DFT results

SrPt (Cmcm) | GGA-PBE | formation energy: -0.78 eV/atom
TiNbRe₂ (Fm3̄m) | r²SCAN | formation energy: -0.44 eV/atom
PuZrSb (I4/mmm) | r2SCAN+rVV10 | formation energy: -0.74 eV/atom
KSb₄O₆I (P6/mmm) | r2SCAN+rVV10 | formation energy: -1.43 eV/atom
delafossite AgScO₂ (R3̄m) | r²SCAN | formation energy: -2.50 eV/atom
gunningite (ZnSO₄·H₂O) | r2SCAN+rVV10 | formation energy: -1.47 eV/atom [experiment: formation enthalpy = -1304.5 kJ/mol for ZnSO4(H2O), or -1.5022 eV/atom (298 K)]
CuZnS2 (P-4m2) | r²SCAN | formation energy: -0.60 eV/atom
Cs₂PdPt (Amm2) | r2SCAN+rVV10 | formation energy: 0.01 eV/atom
Mo₃As₄ (C2/m) | r²SCAN | formation energy: -0.23 eV/atom
Sr₃Sb₂O₃ (P6₃mc) | r²SCAN | formation energy: -2.08 eV/atom
SrAgGe (Pnma) | GGA-PBE | formation energy: -0.43 eV/atom
RbBaH₃ (P4/nmm) | r²SCAN | formation energy: -0.45 eV/atom